We ran GGA-PBEsol on a single gold atom on the (10-10) face of ruthenium and found that its distance to the nearest Ru atom (at the easiest hop's saddle) is 2.50 Å, its height above the clean surface's outermost atom (at the easiest hop's saddle) is 1.72 Å, its Bader charge (at the easiest hop's saddle) is -0.29 e and its magnitude of its Hirshfeld spin moment (at the easiest hop's saddle) is 0.00 μB.